Computed values

| Formula | Case | Theory | Remark | Core-level Cl 2p3/2 binding energy (from the vacuum level of the adsorbate-free surface, calibrated to one measured line) [eV] |
|---|---|---|---|---|
| pristine GaN(10-10) | Cl atom (bonded to Zr, and to Ga of the surface; one of 4 alike) of intact adsorbed ZrCl4, adsorption density 1.01 nm⁻² | PBEsol ΔSCF on r²SCAN+rVV10 geometries | its lab check passed, but had no case like this | 204.12 |